DFT results

At the PBEsol ΔSCF on r²SCAN+rVV10 geometries level, a surface Zn atom (bonded to 3 O, and to Cl of the adsorbate; level with the adsorbate-free surface's top heavy atom) beside intact adsorbed MoO2Cl2 on wurtzite (B4) ZnO with a bare (10-10) surface (adsorbate coverage of 0.75 per nm²) (remark: its lab check passed, but had no case like this; partly dissociated, with a bond stretched by over 18%; its calibration, in a metal, may not carry over; at best metastable, as a reacted form is lower) shows a Zn 2p3/2 BE (vs. E_vac of the adsorbate-free surface, one-point calibration to experiment) of 1026.90 eV.